CrTi₂O₅ (P-1, triclinic) was studied in r2SCAN+U, where its free energy of adsorbed OH equals -0.52 eV, its overpotential of oxygen evolution equals 1.25 V, its free energy of the step from OH to O equals 1.58 eV and its distance from 1.6 eV of the free energy of the step from OH to O equals 0.02 eV.
Within r2SCAN+U, FeSb₂O₄ (P4₂/mbc, tetragonal) is found to have a free energy of adsorbed OH of 0.46 eV, an overpotential of oxygen evolution of 1.25 V, a free energy of the step from OH to O of 0.89 eV and a distance from 1.6 eV of the free energy of the step from OH to O of 0.71 eV.
ferberite (FeWO₄) (P2/c, monoclinic) was studied in r2SCAN, where its free energy of adsorbed OH equals 0.28 eV, its overpotential of oxygen evolution equals 0.57 V, its free energy of the step from OH to O equals 1.80 eV and its distance from 1.6 eV of the free energy of the step from OH to O equals 0.20 eV.
Within r2SCAN+U, Fe₁₁O₁₂ (P-1, triclinic) is found to have a free energy of adsorbed OH of 0.39 eV, an overpotential of oxygen evolution of 0.65 V and a free energy of the step from OH to O of 1.88 eV.
Within r2SCAN+U, FeV2O6 (C2/c) is found to have a free energy of adsorbed OH of 0.84 eV, an overpotential of oxygen evolution of 1.09 V, a free energy of the step from OH to O of 2.32 eV and a distance from 1.6 eV of the free energy of the step from OH to O of 0.72 eV.
Within r2SCAN+U, double perovskite Ca₂CoTeO₆ is found to have a free energy of adsorbed OH of 0.34 eV, an overpotential of oxygen evolution of 0.52 V, a free energy of the step from OH to O of 1.75 eV and a distance from 1.6 eV of the free energy of the step from OH to O of 0.15 eV.
Ba4CeMn3O12 (R-3m) was studied in r2SCAN+U, where its free energy of adsorbed OH equals 1.31 eV, its overpotential of oxygen evolution equals 0.98 V, its free energy of the step from OH to O equals 2.21 eV and its distance from 1.6 eV of the free energy of the step from OH to O equals 0.61 eV.
Within r2SCAN, Gd₃CuO₆ (P-1, triclinic) is found to have a free energy of adsorbed OH of 0.35 eV.
In₂VO₅ (Pna2₁, orthorhombic) was studied in r2SCAN+U, where its free energy of adsorbed OH equals 0.14 eV, its overpotential of oxygen evolution equals 1.08 V, its free energy of the step from OH to O equals 0.91 eV and its distance from 1.6 eV of the free energy of the step from OH to O equals 0.69 eV.